Simulation summary

DFT (PBEsol) predicts that monoclinic Ti4N3SO (Cm) has an average volume per atom of 11.4 Å3/atom.